Q: What does r2SCAN+U+rVV10 give for W₂HI₅ (space group Amm2, no. 38)?
A: The volume per atom is 35.0 A^3/atom.

Q: What does DFT-r2SCAN give for NiAuSnBi (space group P21/m)?
A: The net magnetization is 0.00 μB/atom.

Task: estimate the DFT-r2SCAN result for MnCuGe (space group P3m1).
Answer: K_0 96 GPa

Task: estimate the r2SCAN+rVV10 result for Ta2NbS6 (space group P-31m).
Answer: volume per atom 19.5 A^3/atom